When a bilayer of GaSe-type Ga2SeTe (Se-Ga-Ga-Te from the bottom) midway between AbbA BccB and AbbA CaaC stacking (sites lettered from the bottom, anions in capitals) is calculated with HSE06-D3(BJ) on r²SCAN+rVV10 geometries (remark: not checked against measurements; sensitive to the layer spacing, which this method didn't relax), the total energy relative to the AbbA BccB-stacked bilayer is 29.95 meV per unit cell.
We ran r²SCAN+rVV10 on a bilayer of GaSe-type GaInSe2 (Se-In-Ga-Se from the bottom) on GaSe-type GaInSe2 (Se-Ga-In-Se from the bottom) midway between AbbA BccB and AbbA CaaC stacking (sites lettered from the bottom, anions in capitals) (remark: not checked against measurements) and found that its total energy relative to the AbbA BccB-stacked bilayer is 14.70 meV per unit cell and its vertical distance between the nearest atomic planes of adjacent layers is 3.304 Å.
When a bilayer of GaSe-type Ga2SSe (S-Ga-Ga-Se from the bottom) on GaS in AbbA CaaC stacking (sites lettered from the bottom, anions in capitals, strained to a common lattice) is calculated with r²SCAN+rVV10 (remark: not checked against measurements), the total energy relative to the AbbA BccB-stacked bilayer is 0.19 meV per unit cell, the vertical distance between the nearest atomic planes of adjacent layers is 3.178 Å, the electrostatic potential offset between vacuum plateaus (top minus bottom) is 222.7 mV, the rigid-layer shear mode frequency is 15.6 1/cm, the rigid-layer breathing mode frequency is 28.4 1/cm and the areal density of electrons transferred from the bottom to the top layer is -0.49 ×10¹² cm⁻².
When a bilayer of GaSe-type Ga2SSe (Se-Ga-Ga-S from the bottom) on GaSe in AbbA AbbA stacking (sites lettered from the bottom, anions in capitals, strained to a common lattice) is calculated with rev-vdW-DF2 (remark: not checked against measurements; sensitive to the choice of valence shells), the total energy relative to the AbbA BccB-stacked bilayer is 64.13 meV per unit cell and the vertical distance between the nearest atomic planes of adjacent layers is 3.860 Å.
When an R-type GaSe bilayer shifted halfway from AbbA BccB to AbbA CaaC stacking (at +2% biaxial strain, sites lettered from the bottom, anions in capitals) is calculated with optB86b-vdW (remark: not checked against measurements; sensitive to the choice of valence shells), the total energy relative to the AbbA BccB-stacked bilayer is 16.64 meV per unit cell and the vertical distance between the nearest atomic planes of adjacent layers is 3.291 Å.